{"formula": "amorphous SiO2 with 4.1 OH per nm²", "case": "reaction O-H* + Hf(NMe2)4 → O-Hf(NMe2)3* + HNMe2 (Hf(NMe2)4 = tetrakis(dimethylamido)hafnium) at a full inhibitor layer of 1,3-diisopropylimidazol-2-ylidene (bound by IiPr + H* → C9H17N2*; 0.7 per nm²), 1.45 nm² cell, gas at 10 Pa", "xc": "transition-state theory on HSE06-D3(BJ)//r²SCAN+rVV10", "remark": "not checked against measurements; from a constrained structure, not a true saddle; one patch of a glass that a learned potential made; the slab has a lower form; with estimated vibrations", "Arrhenius E_a of the reaction from the adsorbed state at 250 °C [eV]": 0.22, "log10 of the rate constant from the adsorbed state in s⁻¹ at 250 °C": 10.9, "log10 of the reverse rate constant in s⁻¹ at 250 °C": 2.6, "base-10 logarithm of the reactive sticking coefficient, 250 °C": 0.0}
{"formula": "amorphous Si2N2O surface (NH2: 1.7 nm⁻², OH: 3.4 nm⁻², NH: 3.4 nm⁻²) with adsorbed RuO4", "case": "adsorbed without dissociation, 0.85/nm²", "xc": "RPBE-D3//r²SCAN+rVV10", "remark": "not checked against measurements; the gap nearly closes, so it's sensitive to the cell and method; one small patch, and a learned potential made the glass; the surface is metastable, as it has a lower form; at best metastable, as a reacted form is lower in r2SCAN+rVV10", "E_ad (negative values indicate attraction to the surface) [eV]": -0.54}
{"formula": "Co(CH3C(O)CHC(CH2)O) adsorbate on the CoAl(110) slab with a terminating layer of Al and Co", "xc": "RPBE//rev-vdW-DF2", "remark": "the same calculation in rev-vdW-DF2 missed its lab check", "formation energy (reference phases: Co(s), CH4(g), H2O(g), H2(g)) [eV]": 6.66}
{"formula": "gaseous WBr2⁻", "case": "sextet, anion of: tungsten dibromide", "xc": "B2GP-PLYP-D3(BJ)//ωB97X-D3(BJ)", "remark": "a ground state's spin is unsure", "electronic spin-state splitting E_quartet − E_sextet [eV]": 0.19}
{"formula": "gas-phase dissociation P(iPr)Cl2 → PCl2 + iPr", "xc": "CCSD(T)//ωB97X-D3(BJ)", "remark": "not checked against measurements", "bond dissociation energy (BDE) at 0 K [eV]": 2.87}
{"formula": "reaction cyclo[C(CF3)CHC(CF3)OSiO]* → SiOC(CF3)(CHC(CF3)(O))* on Rh(111)", "xc": "r²SCAN+rVV10//rev-vdW-DF2", "remark": "not checked against measurements; the slab's lower magnetic state isn't used", "reaction energy with each species adsorbed separately [eV]": -0.05}
{"formula": "Y–Ti co-doped polar o-phase HfO2 (Pca2_1) with Y on 12.5% and Ti on 6.25% of cation sites, compensated by vacancies on 3.12% of O sites", "case": "cell and ions relaxed to zero stress, single Hf26Y4Ti2O62 SQS cell", "xc": "r²SCAN+rVV10", "remark": "the polar phase is strongly distorted", "cell volume normalized per cation site [Å³]": 33.48, "⟨δ_polar⟩ of the anions from fluorite sites [Å]": 0.213}
{"formula": "amorphous HfO2 with a surface OH density of 6.7 nm⁻²", "case": "surface O atom (bonded to 2 H and Hf; donating an H bond to Cl, donating an H bond to O; 2.8 Å below the adsorbate-free surface's top heavy atom) beside intact adsorbed TiCl4, adsorbed at a surface density of 0.84 × 10¹⁴ per cm²", "xc": "HSE06 ΔSCF on r²SCAN+rVV10 geometries", "remark": "its lab check passed, but had no case like this; one small patch, and a learned potential made the glass; a bond of the surface opens", "BE(O 1s) relative to E_vac of the surface prior to adsorption (single-line experimental calibration) [eV]": 537.50, "oxygen 1s core-electron binding energy shift (ΔCEBE) from the same level in the substrate [eV]": 3.15}
{"formula": "4H-SiC", "case": "point defect Ti_i, 4H polytype, charge 0, spin 1, about Cs symmetry, nucleus: Si with 4 C at 1.87 to 1.98 Å and 1 Ti at 2.40 Å, 2.4 Å from the atom with the most spin", "xc": "HSE06", "remark": "the ground state is unsure", "Voronoi atomic spin population ρ [electrons]": 0.044, "s-orbital spin population in the atom's PAW sphere [electrons]": -0.003, "d-orbital spin population in the atom's PAW sphere [electrons]": 0.010}
{"formula": "GaP", "sg": "F-43m, #216", "case": "Zn_Ga at the Ga core of the 90° Shockley partial dislocation, Burgers vector 1/6⟨112⟩, line along ⟨110⟩, glide plane (111), core structure: glide set, with the double-period reconstruction, one defect per 15.4 Å of line", "xc": "HSE06 on r²SCAN geometries", "remark": "the same calculation in r2SCAN missed its lab check in Si; includes the potential of a charged line, which depends on the cell", "binding energy to the dislocation in charge state -1 (positive = attractive) [eV]": -0.06}
{"formula": "gas-phase dissociation BMe(OtBu)⁺ → BMe + OtBu⁺ (rearranged)", "xc": "ωB97M-V//ωB97X-D3(BJ)", "remark": "not checked against measurements", "D(0 K) [eV]": 5.33}
{"formula": "amorphous InGaZnO4", "case": "In atom (bonded to 5 O at 2.07 to 2.21 Å), defect-free, quenched sample 1", "xc": "LAK on r²SCAN geometries", "remark": "such values missed their lab check, which had only other elements; a learned potential made the glass; the sign means little, as η is near 1", "C_Q (e²qQ/h) of ¹¹⁵In [MHz]": -164}